DFT results

| formula | space group | case | method | remark | result |
|---|---|---|---|---|---|
| freestanding (100)-oriented cubic Fm-3m ZrO2 thin film with a thickness of 6 cation layers | - | bare surfaces, constrained to its original symmetry | HSE06 on r2SCAN+rVV10 geometries | not checked against measurements; keeps its phase only while its symmetry is held | surface energy σ (mean of both faces) 2.27 J/m^2; energy above the bulk monoclinic (P21/c) polymorph 780.6 meV per cation; vacuum-level difference ΔE_vac between the two sides (absolute value) 0.00 eV |
| a free-standing (111) film of 5 cation layers cut from monoclinic (P21/c) HfO2 | - | with 3 NH3 taken up on each face per 49 Å² cell | LDA on r2SCAN+rVV10 geometries | not checked against measurements | surface energy σ (mean of both faces, relative to the crystal and free NH3 at 0 K) 0.20 J/m^2; energy with respect to the bulk monoclinic (P21/c) phase and isolated NH3 at 0 K 60.9 meV per cation; total-energy change on adsorption per NH3 added to the pristine slab (negative if stabilizing) -1.459 eV |
| Ti5Si3 | P63/mcm | (10-11) surface, outer planes as cut: Ti2/Si/Ti/TiSi at depths of 0.0/0.6/0.7/1.0 Å | RPBE//rev-vdW-DF2 | not checked against measurements | surface energy σ (at mid-range chemical potentials) 2.01 J/m^2 |
| a free-standing (111) film of 5 cation layers cut from polar orthorhombic (Pca21) Hf0.5Zr0.5O2 | - | polar axis c, Hf and Zr in alternate planes, in-plane lattice relaxed, with areas as cut, with 1 × (OH⁻ added on the positive face and H⁺ added on the negative face) per 45 Å² cell | LDA on r2SCAN+rVV10 geometries | not checked against measurements | surface energy σ (mean of both faces, relative to the crystal and free H2O at 0 K) 0.99 J/m^2; energy with respect to the bulk monoclinic (P21/c) phase and isolated H2O at 0 K 324.3 meV per cation; energy of the parent bulk crystal relative to the bulk monoclinic (P21/c) phase 43.3 meV per cation; H2O adsorption energy per pair of charges placed on the faces, relative to the clean slab (negative if exothermic) -2.937 eV |